DFT results

When AlB2 [P6/mmm] (+1% uniaxial strain along [0001], other dimensions held) is calculated with DFT (LDA), the lowest optical-branch frequency at the BZ center (negative for an imaginary mode) is 292.6 cm⁻¹. We ran DFT-r2SCAN on trigonal ordered Al$_{0.5}$Ga$_{0.5}$Sb [P3m1] (3 + 3 superlattice) and found that its mean atomic volume is 29.1 Å³/atom. When cubic Nb$_2$CrMn [Fm-3m] is calculated with DFT-PBEsol, the mean atomic volume is 14.1 Å³/atom. When GaAl3N3As [P3m1] (-0.8% biaxial strain in the (0001) plane) is calculated with DFT-HSE06, the mean atomic volume is 13.0 Å³/atom. We ran MS-B86bl on Ba2 La1 O6 Ru1 [P-1, no. 2] (P = 16 GPa) (remark: not the ground state) and found that its theoretical E$_{gap}$ is 0.49 eV. We ran DFT-HSE06 on Ga3AlPBiAs2 [Pm] and found that its theoretical E$_{gap}$ is 0.43 eV. We ran DFT-r2SCAN on tetragonal ZnGa$_2$SnAs$_4$ [I-42m] and found that its hole conductivity effective mass (directional harmonic mean) is 0.091 m₀. When CV2 [P-3m1] (+2.4% uniaxial strain along [11-20]) is calculated with PET-MAD-S 1.6 (machine-learned potential) (remark: without LO-TO splitting), the ω$_{max}$(Γ) is 716 cm⁻¹. We ran DFT-PBEsol on cubic PbTiF$_6$ [Fm-3m] and found that its C$_{44}$ is 5.39 GPa and its VRH Poisson's ratio is 0.352. When CaPdAs2O6 [R3] is calculated with DFT-PBEsol, the mean atomic volume is 15.0 Å³/atom. When trigonal Ru$_3$Rh$_2$Ag [P3m1] is calculated with DFT-PBEsol, the N(E) within ~0.2 eV of E$_F$ is 1.071 states/eV per atom, the shear modulus (VRH average) is 134.8 GPa, the Young's modulus (Voigt–Reuss–Hill average) is 346.1 GPa, the C$_{11}$ is 524.4 GPa, the C$_{12}$ is 182.9 GPa and the C$_{13}$ is 132.9 GPa. We ran PBEsol+U on monoclinic GaVO$_4$ [P2/c] and found that its mean atomic volume is 9.7 Å³/atom.